Task: estimate the hybrid DFT (HSE06) result for SrCa4Bi2O2 (Pmm2).
Answer: calculated VBM–CBM gap 1.20 eV

Q: What does DFT (PBEsol) give for MgPbSe2(11-20) (R3m) (6.0 Å thick)?
A: The surface energy per unit area is 0.46 J/m².

Q: What does DFT (PBEsol) give for iron at the vanadium position (Fe_V) in VP2O7 (C2/c) (site fraction 1/4)?
A: The lattice parameter along the a axis is 15.24 Å, the cell length b is 4.205 Å, the unit cell dimension c is 9.650 Å, the average nearest-neighbor distance at the doped site is 1.757 Å and the per-atom volume change ΔV/V_0 is 0.763 %.

Q: What does DFT (r2SCAN) give for BaZnSn(11-20) (P6_3/mmc) (9.3 Å thick)?
A: The valence band maximum below the vacuum level is 3.19 eV.

Task: estimate the hybrid DFT (HSE06) result for a neutral Pb-on-Sn antisite in a sheet of PbSnSe2 (36-atom cell).
Answer: calculated widest DOS gap near the Fermi level E_F 1.252 eV and calculated electronic gap between occupied and empty levels 1.252 eV

Task: estimate the SevenNet-l3i5 (machine-learned potential) result for Hf4Ta4Mn3Ru5 (P-43m).
Answer: enthalpy of formation -0.46 eV per atom

Q: What does optB88-vdW give for Sr substituting for Ta in 2H-TaSe2 (P63/mmc) (1 in 8) (remark: doubtful: it includes the strain energy of another functional's geometry)?
A: The substitution energy E_sub is 1.30 eV.

Q: What does DFT (r2SCAN) give for a neutral Mo-on-Ni antisite in MoRu2Ni (P4/mmm) (32-atom cell)?
A: The mean radial displacement of the defect's first coordination shell (positive outward) is 0.042 Å and the largest atomic shift in the host crystal is 0.045 Å.